Q: What does HSE06+D3(BJ)//r²SCAN+rVV10 give for Ir_2/Si(100)-(2×1) with each dimer capped by one NH2 and one H, all NH2 groups lying along one side of the row (lowest-energy motif found, surface reactions not excluded) (remark: the same calculation in r2SCAN+rVV10 missed its lab check; an atom lies within the surface; it reacts with the surface, and a lower structure may well be missing)?
A: The E_b/n relative to isolated adatoms (positive = attractive) is 0.26 eV and the average binding energy per atom of the supported cluster, free-atom reference (positive = bound) is 5.96 eV.

Q: What does PBEsol give for a tantalum dopant on an aluminum site (Ta(Al)) in CsCl-type RuAl (remark: not checked against measurements)?
A: The principal value of the isotropic elastic dipole tensor, P (positive = expansive) is 6.7 eV.